{"formula": "bare Cu(111)", "case": "reaction SiH3(NSi2H6) → SiH3* + NSi2H6*, 0.88 nm² cell", "xc": "r²SCAN+rVV10", "remark": "not checked against measurements", "reaction energy (from the separated reactants to the adsorbed products) [eV]": -0.99}
{"formula": "hydroxylated m-ZrO2(-111) with 4.5 bridging OH/nm²", "case": "reaction O-[C5H13O2Si]* + MoO2Cl2 → O-MoOCl2(O[C5H13O2Si])* at a full inhibitor layer of trimethoxy(propyl)silane (bound by Si(nPr)(OMe)3 + H* → SiC5H13O2* + CH4O; 2.3 per nm²), 1.33 nm² surface unit cell", "xc": "optB88-vdW//r²SCAN+rVV10", "remark": "not checked against measurements; other bonds change too", "reaction energy (from the separated reactants to the adsorbed products) [eV]": -0.37}
{"formula": "reaction Ti(N(CH3)2)2* → Ti(CH3NCH2)(N(CH3)2)* + H* on Al-terminated Al3Ti(110)", "xc": "r²SCAN+rVV10//rev-vdW-DF2", "remark": "this method puts whole depositions too far uphill; may include the slab's own magnetism; the program warned about an electronic state", "reaction energy (each species adsorbed separately) [eV]": 0.20}
{"formula": "clean molybdenum (110) surface", "case": "reaction [C6H17N2Si]* + Mo(NtBu)2(NMe2)2 → NMe2* + [C6H17N2Si]Mo(NtBu)2(NMe2)* (Mo(NtBu)2(NMe2)2 = bis(tert-butylimido)bis(dimethylamido)molybdenum) at a full inhibitor layer of bis(dimethylamino)dimethylsilane (bound by SiMe2(NMe2)2 → SiC6H17N2* + ½ H2; 2.0 per nm²), 1.54 nm² surface unit cell", "xc": "rev-vdW-DF2//r²SCAN+rVV10", "remark": "not checked against measurements", "reaction energy (from the separated reactants to the adsorbed products) [eV]": 1.13}
{"formula": "CHCHCCHCH(ads) → CHCHC(ads) + C2H2(ads) on δ-Ni2Si(100) with Ni termination, axes b < a < c", "xc": "RPBE//rev-vdW-DF2", "remark": "not checked against measurements", "reaction energy (each species adsorbed separately) [eV]": 0.52}
{"formula": "reaction CCH2CH2CCCH2CHC* + O* → CCH2CH2CCCHCHC* + OH* on the Ir(111) surface", "xc": "rev-vdW-DF2", "remark": "not checked against measurements", "reaction energy (each species adsorbed separately) [eV]": 0.32}
{"formula": "reaction of adsorbed ScCp2Cl with adsorbed AlH(CH3)2 to give adsorbed ScCp2 and adsorbed AlH(CH3)2Cl on the Al/Sc-terminated (111) surface of Al3Sc", "xc": "RPBE//rev-vdW-DF2", "remark": "this method puts whole depositions too far uphill", "reaction energy (each species adsorbed separately) [eV]": 0.45}
{"formula": "loss of one H atom from adsorbed Ru(OH) to the Ru(10-11) surface, leaving RuO* and H*", "xc": "RPBE//rev-vdW-DF2", "remark": "this method puts whole depositions too far uphill", "reaction energy (each species adsorbed separately) [eV]": 0.17}